DFT (r2SCAN) run on trigonal Fe2Co3Ge (P-3m1, trigonal) finished: rms vibrational amplitude of iron along a single axis at T = 0 K = 0.038 Å, rms vibrational amplitude of cobalt along a single axis at T = 0 K = 0.038 Å, rms vibrational amplitude of germanium along a single axis at T = 0 K = 0.037 Å
r2SCAN+rVV10 run on K2CuCl3 (Pnma) finished: rms vibrational amplitude of potassium along a single axis at T = 0 K = 0.064 Å, rms vibrational amplitude of copper along a single axis at T = 0 K = 0.060 Å, rms vibrational amplitude of chlorine along a single axis at T = 0 K = 0.062 Å
r2SCAN+rVV10 run on rhombohedral RbNdSe2 (R-3m, rhombohedral) finished: rms vibrational amplitude of rubidium along a single axis at T = 0 K = 0.051 Å, rms vibrational amplitude of neodymium along a single axis at T = 0 K = 0.037 Å, rms vibrational amplitude of selenium along a single axis at T = 0 K = 0.044 Å
DFT (r2SCAN) run on BaSi(PO4)2 (C2/m) finished: rms vibrational amplitude of barium along a single axis at T = 0 K = 0.038 Å, rms vibrational amplitude of silicon along a single axis at T = 0 K = 0.040 Å, rms vibrational amplitude of phosphorus along a single axis at T = 0 K = 0.037 Å, rms vibrational amplitude of oxygen along a single axis at T = 0 K = 0.055 Å
r2SCAN+rVV10 run on orthorhombic Zn(NH3)CO3 (Pna2_1, orthorhombic) finished: rms vibrational amplitude of zinc along a single axis at T = 0 K = 0.052 Å, rms vibrational amplitude of carbon along a single axis at T = 0 K = 0.058 Å, rms vibrational amplitude of oxygen along a single axis at T = 0 K = 0.070 Å, rms vibrational amplitude of nitrogen along a single axis at T = 0 K = 0.077 Å, rms vibrational amplitude of hydrogen along a single axis at T = 0 K = 0.155 Å
DFT (r2SCAN) run on tetragonal BaCa2Ti2H14 (I4/mmm, tetragonal) finished: rms vibrational amplitude of barium along a single axis at T = 0 K = 0.039 Å, rms vibrational amplitude of calcium along a single axis at T = 0 K = 0.050 Å, rms vibrational amplitude of titanium along a single axis at T = 0 K = 0.041 Å, rms vibrational amplitude of hydrogen along a single axis at T = 0 K = 0.135 Å
DFT (r2SCAN) run on orthorhombic Li2TaO3 (Immm, orthorhombic) finished: rms vibrational amplitude of lithium along a single axis at T = 0 K = 0.083 Å, rms vibrational amplitude of tantalum along a single axis at T = 0 K = 0.029 Å, rms vibrational amplitude of oxygen along a single axis at T = 0 K = 0.054 Å
r2SCAN+U run on NdTiO3 (Pnma) finished: rms vibrational amplitude of neodymium along a single axis at T = 0 K = 0.033 Å, rms vibrational amplitude of titanium along a single axis at T = 0 K = 0.037 Å, rms vibrational amplitude of oxygen along a single axis at T = 0 K = 0.057 Å
DFT (r2SCAN) run on trigonal LaHfSbO6 (P312, trigonal) finished: rms vibrational amplitude of lanthanum along a single axis at T = 0 K = 0.035 Å, rms vibrational amplitude of hafnium along a single axis at T = 0 K = 0.030 Å, rms vibrational amplitude of antimony along a single axis at T = 0 K = 0.030 Å, rms vibrational amplitude of oxygen along a single axis at T = 0 K = 0.056 Å
r2SCAN+rVV10 run on hexagonal Nd3AgSiSe7 (P6_3, hexagonal) finished: rms vibrational amplitude of silver along a single axis at T = 0 K = 0.045 Å, rms vibrational amplitude of neodymium along a single axis at T = 0 K = 0.037 Å, rms vibrational amplitude of silicon along a single axis at T = 0 K = 0.047 Å, rms vibrational amplitude of selenium along a single axis at T = 0 K = 0.042 Å
DFT (r2SCAN) run on orthorhombic perovskite NaOsO3 finished: rms vibrational amplitude of sodium along a single axis at T = 0 K = 0.062 Å, rms vibrational amplitude of osmium along a single axis at T = 0 K = 0.024 Å, rms vibrational amplitude of oxygen along a single axis at T = 0 K = 0.055 Å
DFT (r2SCAN) run on double perovskite Ca2ScNbO6 finished: rms vibrational amplitude of calcium along a single axis at T = 0 K = 0.049 Å, rms vibrational amplitude of scandium along a single axis at T = 0 K = 0.040 Å, rms vibrational amplitude of niobium along a single axis at T = 0 K = 0.031 Å, rms vibrational amplitude of oxygen along a single axis at T = 0 K = 0.057 Å
DFT (r2SCAN) run on CaGa2As2 (R-3m) finished: rms vibrational amplitude of calcium along a single axis at T = 0 K = 0.054 Å, rms vibrational amplitude of gallium along a single axis at T = 0 K = 0.044 Å, rms vibrational amplitude of arsenic along a single axis at T = 0 K = 0.041 Å
r2SCAN+U run on triclinic LaNiO2(O2) (P-1, triclinic) finished: rms vibrational amplitude of lanthanum along a single axis at T = 0 K = 0.034 Å, rms vibrational amplitude of nickel along a single axis at T = 0 K = 0.039 Å, rms vibrational amplitude of oxygen along a single axis at T = 0 K = 0.059 Å
r2SCAN+rVV10 run on rhombohedral ZrNCl (R-3m, rhombohedral) finished: rms vibrational amplitude of zirconium along a single axis at T = 0 K = 0.033 Å, rms vibrational amplitude of nitrogen along a single axis at T = 0 K = 0.050 Å, rms vibrational amplitude of chlorine along a single axis at T = 0 K = 0.052 Å
DFT (r2SCAN) run on cubic V4SiTe4S4 (F-43m, cubic) finished: rms vibrational amplitude of vanadium along a single axis at T = 0 K = 0.045 Å, rms vibrational amplitude of silicon along a single axis at T = 0 K = 0.048 Å, rms vibrational amplitude of tellurium along a single axis at T = 0 K = 0.037 Å, rms vibrational amplitude of sulfur along a single axis at T = 0 K = 0.052 Å
r2SCAN+U run on Ca2MnTaO6 (P21/m) finished: rms vibrational amplitude of calcium along a single axis at T = 0 K = 0.048 Å, rms vibrational amplitude of manganese along a single axis at T = 0 K = 0.038 Å, rms vibrational amplitude of tantalum along a single axis at T = 0 K = 0.027 Å, rms vibrational amplitude of oxygen along a single axis at T = 0 K = 0.056 Å
DFT (r2SCAN) run on monoclinic ordered Ga0.25Al0.75N (Cm, monoclinic) finished: rms vibrational amplitude of gallium along a single axis at T = 0 K = 0.034 Å, rms vibrational amplitude of aluminum along a single axis at T = 0 K = 0.042 Å, rms vibrational amplitude of nitrogen along a single axis at T = 0 K = 0.048 Å
DFT (r2SCAN) run on tetragonal BaEu2PtO5 (P-4b2, tetragonal) finished: rms vibrational amplitude of barium along a single axis at T = 0 K = 0.038 Å, rms vibrational amplitude of europium along a single axis at T = 0 K = 0.032 Å, rms vibrational amplitude of platinum along a single axis at T = 0 K = 0.028 Å, rms vibrational amplitude of oxygen along a single axis at T = 0 K = 0.063 Å
DFT (r2SCAN) run on tetragonal Cu2AlBS4 (I-4, tetragonal) finished: rms vibrational amplitude of copper along a single axis at T = 0 K = 0.050 Å, rms vibrational amplitude of aluminum along a single axis at T = 0 K = 0.050 Å, rms vibrational amplitude of boron along a single axis at T = 0 K = 0.058 Å, rms vibrational amplitude of sulfur along a single axis at T = 0 K = 0.046 Å
DFT (r2SCAN) run on orthorhombic ordered Mg0.75Hg0.25O (Pmn2_1, orthorhombic) finished: rms vibrational amplitude of magnesium along a single axis at T = 0 K = 0.051 Å, rms vibrational amplitude of mercury along a single axis at T = 0 K = 0.038 Å, rms vibrational amplitude of oxygen along a single axis at T = 0 K = 0.056 Å
r2SCAN+rVV10 run on trigonal BaSr2S3 (P-3m1, trigonal) finished: rms vibrational amplitude of barium along a single axis at T = 0 K = 0.039 Å, rms vibrational amplitude of strontium along a single axis at T = 0 K = 0.043 Å, rms vibrational amplitude of sulfur along a single axis at T = 0 K = 0.054 Å
DFT (r2SCAN) run on CuSeO3·2H2O (P212121) finished: rms vibrational amplitude of copper along a single axis at T = 0 K = 0.045 Å, rms vibrational amplitude of hydrogen along a single axis at T = 0 K = 0.136 Å, rms vibrational amplitude of selenium along a single axis at T = 0 K = 0.040 Å, rms vibrational amplitude of oxygen along a single axis at T = 0 K = 0.067 Å
DFT (r2SCAN) run on hexagonal Li3P finished: rms vibrational amplitude of lithium along a single axis at T = 0 K = 0.094 Å, rms vibrational amplitude of phosphorus along a single axis at T = 0 K = 0.053 Å